| crystal | functional | remark | log10 of the desorption rate constant in s⁻¹ at 200 °C | log10 of the desorption rate constant in s⁻¹ at 300 °C | log10 of the desorption rate constant in s⁻¹ at 400 °C |
|---|---|---|---|---|---|
| adsorbed AlH2Cl on Al-terminated NiAl(100) | detailed balance with unit sticking on RPBE//rev-vdW-DF2 | the same calculation in rev-vdW-DF2 missed its lab check on binding energies | -5.9 | -2.0 | 0.7 |
| adsorbed Al(CH3)2F on Al/Ru-terminated RuAl(110) | detailed balance with unit sticking on optB88-vdW//rev-vdW-DF2 | the same calculation in rev-vdW-DF2 missed its lab check on binding energies; some starts fell apart, so it may be short-lived | -0.3 | 2.8 | 5.0 |
| adsorbed CH3I on Al-terminated Ni2Al3(10-11) | detailed balance with unit sticking on optB88-vdW//rev-vdW-DF2 | the same calculation in rev-vdW-DF2 missed its lab check on binding energies | 7.6 | 8.7 | 9.5 |